Calculated properties

a cubic RuAl(100)/orthorhombic La4O4Se3(100) junction was studied in r²SCAN+rVV10, where its shortest film–substrate distance equals 2.05 Å and its interface dipole barrier equals 0.803 eV.
a hexagonal MgTe(10-10)/tetragonal SnO2(101) junction, lattice match 2 was studied in r²SCAN+rVV10, where its W_sep equals 1.27 J m⁻², its shortest film–substrate distance equals 1.94 Å and its interface dipole barrier equals -0.169 eV.